Computed values

Crystal & Space group & Functional & Result \\
\hline
Ag2SbTe5 & P-1 & r2SCAN+rVV10 & silver 4d occupation number per atom 9.9; occupied Ag 4d band center relative to the Fermi level -4.47 eV; antimony 5s occupation number per atom 1.8; occupied Sb 5s band center relative to the Fermi level -9.32 eV; antimony 5p occupation number per atom 3.0; occupied Sb 5p band center relative to the Fermi level -3.80 eV \\
Am$_6$ReO$_{12}$ & R$\bar{3}$, No. 148 & r2SCAN & oxygen 2p occupation number per atom 4.7; occupied O 2p band center relative to the Fermi level -4.47 eV \\
LaCu2Si & R-3m & r2SCAN & silicon 3p occupation number per atom 3.4; occupied Si 3p band center relative to the Fermi level -3.22 eV \\
Sr$_4$Mn$_3$O$_{10}$ & Cmce, No. 64 & r2SCAN+U & manganese 3d occupation number per atom 4.8; VBM-referenced center of mass of the occupied Mn 3d partial DOS -3.71 eV; oxygen 2p occupation number per atom 5.1; VBM-referenced center of mass of the occupied O 2p partial DOS -2.21 eV \\
Cs2NaZrOF5 & I4mm & r2SCAN & cesium 5p occupation number per atom 5.9; VBM-referenced center of mass of the occupied Cs 5p partial DOS -5.95 eV; zirconium 4d occupation number per atom 1.7; VBM-referenced center of mass of the occupied Zr 4d partial DOS -2.79 eV; oxygen 2p occupation number per atom 4.9; VBM-referenced center of mass of the occupied O 2p partial DOS -0.27 eV \\
monoclinic SmNi2B2 & C2/c & r2SCAN & samarium 5d occupation number per atom 2.2; occupied Sm 5d band center relative to the Fermi level -3.04 eV; nickel 3d occupation number per atom 8.7; occupied Ni 3d band center relative to the Fermi level -2.62 eV; boron 2p occupation number per atom 2.7; occupied B 2p band center relative to the Fermi level -3.95 eV \\
CsNaThO$_3$ & P2$_1$/m, No. 11 & r2SCAN & oxygen 2p occupation number per atom 4.9; VBM-referenced center of mass of the occupied O 2p partial DOS -1.14 eV \\
La$_2$Pt$_3$InSn$_4$ & P$\bar{4}$m2, No. 115 & r2SCAN & indium 5s occupation number per atom 1.0; occupied In 5s band center relative to the Fermi level -6.68 eV; indium 5p occupation number per atom 2.1; occupied In 5p band center relative to the Fermi level -4.10 eV; tin 5s occupation number per atom 1.3; occupied Sn 5s band center relative to the Fermi level -8.07 eV \\
Tm3Fe2Ge3 & Cmcm & r2SCAN & germanium 4p occupation number per atom 3.2; occupied Ge 4p band center relative to the Fermi level -2.97 eV \\
Ca$_3$IrAg & Fmmm, No. 69 & r2SCAN & iridium 5d occupation number per atom 8.8; occupied Ir 5d band center relative to the Fermi level -1.92 eV; silver 4d occupation number per atom 9.9; occupied Ag 4d band center relative to the Fermi level -4.84 eV \\
Ta$_4$MnGe & P4/mcc, No. 124 & r2SCAN & tantalum 5d occupation number per atom 4.0; occupied Ta 5d band center relative to the Fermi level -2.16 eV; manganese 3d occupation number per atom 5.7; occupied Mn 3d band center relative to the Fermi level -2.31 eV; germanium 4s occupation number per atom 1.3; occupied Ge 4s band center relative to the Fermi level -9.84 eV \\
RbCrGeSe3 & P21/m & r2SCAN+rVV10 & germanium 4p occupation number per atom 2.3; selenium 4p occupation number per atom 4.7; VBM-referenced center of mass of the occupied Se 4p partial DOS -3.08 eV \\
V$_4$Si$_2$CN & P$\bar{3}$m1, No. 164 & r2SCAN & vanadium 3d occupation number per atom 3.9; occupied V 3d band center relative to the Fermi level -2.91 eV; silicon 3p occupation number per atom 2.8; occupied Si 3p band center relative to the Fermi level -4.20 eV; carbon 2p occupation number per atom 3.2; occupied C 2p band center relative to the Fermi level -4.75 eV \\
GdPaRh$_2$ & P2$_1$/m, No. 11 & r2SCAN & protactinium 5f occupation number per atom 1.6; occupied Pa 5f band center relative to the Fermi level -2.13 eV; rhodium 4d occupation number per atom 8.2; occupied Rh 4d band center relative to the Fermi level -3.11 eV \\
ordered Ba$_{0.75}$Ca$_{0.25}$Pd$_2$ & R3m, No. 160 & r2SCAN & barium 5p occupation number per atom 5.9; occupied Ba 5p band center relative to the Fermi level -13.82 eV; palladium 4d occupation number per atom 9.5; occupied Pd 4d band center relative to the Fermi level -2.70 eV \\
Ga$_3$Sn$_4$ & C2/m, No. 12 & r2SCAN & gallium 4s occupation number per atom 1.2; occupied Ga 4s band center relative to the Fermi level -6.04 eV; gallium 4p occupation number per atom 2.0; occupied Ga 4p band center relative to the Fermi level -3.75 eV; tin 5s occupation number per atom 1.5; occupied Sn 5s band center relative to the Fermi level -6.84 eV \\
Sr$_2$Zn$_2$Ga & C2/c, No. 15 & r2SCAN & zinc 3d occupation number per atom 10; occupied Zn 3d band center relative to the Fermi level -7.36 eV; gallium 4s occupation number per atom 1.7; occupied Ga 4s band center relative to the Fermi level -5.98 eV; gallium 4p occupation number per atom 3.6; occupied Ga 4p band center relative to the Fermi level -1.79 eV \\
C$_{17}$H$_{14}$N$_2$O$_4$ & P$\bar{1}$, No. 2 & r2SCAN+rVV10 & carbon 2p occupation number per atom 2.7; VBM-referenced center of mass of the occupied C 2p partial DOS -5.07 eV; hydrogen 1s occupation number per atom 0.6; VBM-referenced center of mass of the occupied H 1s partial DOS -6.30 eV; oxygen 2p occupation number per atom 4.7; VBM-referenced center of mass of the occupied O 2p partial DOS -3.73 eV \\
PbTi$_3$O$_7$ & P2$_1$/m, No. 11 & r2SCAN & lead 6s occupation number per atom 1.8; VBM-referenced center of mass of the occupied Pb 6s partial DOS -5.27 eV; lead 6p occupation number per atom 0.9; VBM-referenced center of mass of the occupied Pb 6p partial DOS -3.31 eV; titanium 3d occupation number per atom 1.9; VBM-referenced center of mass of the occupied Ti 3d partial DOS -3.81 eV \\
BaSr$_7$MnTi$_7$O$_{24}$ & R3m, No. 160 & r2SCAN+U & barium 5p occupation number per atom 5.9; VBM-referenced center of mass of the occupied Ba 5p partial DOS -10.14 eV; manganese 3d occupation number per atom 4.8; VBM-referenced center of mass of the occupied Mn 3d partial DOS -4.12 eV; titanium 3d occupation number per atom 1.9; VBM-referenced center of mass of the occupied Ti 3d partial DOS -3.36 eV \\
BaRh$_2$Si & Pmmn, No. 59 & r2SCAN & barium 5p occupation number per atom 5.9; occupied Ba 5p band center relative to the Fermi level -13.29 eV; rhodium 4d occupation number per atom 8.6; occupied Rh 4d band center relative to the Fermi level -2.19 eV; silicon 3p occupation number per atom 2.8; occupied Si 3p band center relative to the Fermi level -3.50 eV \\
ordered Hf$_{0.25}$Zr$_{0.75}$Pd$_3$ & P4/mmm, No. 123 & r2SCAN & hafnium 5d occupation number per atom 2.7; occupied Hf 5d band center relative to the Fermi level -4.33 eV; zirconium 4d occupation number per atom 2.8; occupied Zr 4d band center relative to the Fermi level -4.18 eV; palladium 4d occupation number per atom 9.2; occupied Pd 4d band center relative to the Fermi level -4.32 eV \\
Mg2SnTa2O8 & C2/c & r2SCAN & tin 5s occupation number per atom 1.8; VBM-referenced center of mass of the occupied Sn 5s partial DOS -3.67 eV; tin 5p occupation number per atom 0.9; VBM-referenced center of mass of the occupied Sn 5p partial DOS -4.59 eV; tantalum 5d occupation number per atom 2.4; VBM-referenced center of mass of the occupied Ta 5d partial DOS -4.96 eV \\
EuPd$_2$Al$_3$ & P6/mmm, No. 191 & r2SCAN & europium 5d occupation number per atom 1.7; occupied Eu 5d band center relative to the Fermi level -3.07 eV; europium 4f occupation number per atom 6.8; occupied Eu 4f band center relative to the Fermi level -0.25 eV; palladium 4d occupation number per atom 9.3; occupied Pd 4d band center relative to the Fermi level -3.85 eV \\
In$_5$Te & Cm, No. 8 & r2SCAN & indium 5s occupation number per atom 1.3; occupied In 5s band center relative to the Fermi level -4.92 eV; indium 5p occupation number per atom 1.7; occupied In 5p band center relative to the Fermi level -3.31 eV; tellurium 5s occupation number per atom 1.7; occupied Te 5s band center relative to the Fermi level -11.61 eV \\
NiAs-type chromium monoantimonide & - & r2SCAN & chromium 3d occupation number per atom 5.0; occupied Cr 3d band center relative to the Fermi level -2.68 eV; antimony 5s occupation number per atom 1.6; occupied Sb 5s band center relative to the Fermi level -10.09 eV; antimony 5p occupation number per atom 3.7; occupied Sb 5p band center relative to the Fermi level -3.46 eV \\
C$_8$H$_6$N$_2$O & P2$_1$/c, No. 14 & r2SCAN+rVV10 & carbon 2p occupation number per atom 2.7; VBM-referenced center of mass of the occupied C 2p partial DOS -4.51 eV; hydrogen 1s occupation number per atom 0.6; VBM-referenced center of mass of the occupied H 1s partial DOS -5.58 eV; oxygen 2p occupation number per atom 4.4; VBM-referenced center of mass of the occupied O 2p partial DOS -4.90 eV \\
Fr$_2$TeSe$_8$ & P$\bar{1}$, No. 2 & r2SCAN+rVV10 & tellurium 5s occupation number per atom 2.0; VBM-referenced center of mass of the occupied Te 5s partial DOS -11.04 eV; tellurium 5p occupation number per atom 3.8; VBM-referenced center of mass of the occupied Te 5p partial DOS -3.10 eV; selenium 4p occupation number per atom 4.3; VBM-referenced center of mass of the occupied Se 4p partial DOS -3.62 eV \\
Y$_5$Co$_2$O$_{12}$ & P1, No. 1 & r2SCAN+U & yttrium 4d occupation number per atom 1.1; VBM-referenced center of mass of the occupied Y 4d partial DOS -2.33 eV; cobalt 3d occupation number per atom 6.8; VBM-referenced center of mass of the occupied Co 3d partial DOS -4.03 eV; oxygen 2p occupation number per atom 4.9; VBM-referenced center of mass of the occupied O 2p partial DOS -2.07 eV \\
La4Ir3Ga & Pmm2 & r2SCAN & gallium 4s occupation number per atom 1.2; occupied Ga 4s band center relative to the Fermi level -6.46 eV; gallium 4p occupation number per atom 2.1; occupied Ga 4p band center relative to the Fermi level -2.15 eV \\
Zr$_2$MnGe$_2$ & C2/m, No. 12 & r2SCAN & germanium 4p occupation number per atom 3.1; occupied Ge 4p band center relative to the Fermi level -3.39 eV \\
CaLaAgFeO$_6$ & P1, No. 1 & r2SCAN+U & iron 3d occupation number per atom 5.6; VBM-referenced center of mass of the occupied Fe 3d partial DOS -5.59 eV; oxygen 2p occupation number per atom 5.0; VBM-referenced center of mass of the occupied O 2p partial DOS -2.39 eV \\